| Formula | Space group | System | Theory | Theoretical smallest direct gap [eV] |
|---|---|---|---|---|
| SnGeSi4 | P3m1 | at 4 GPa | GW (G0W0@r2SCAN) | 1.121 |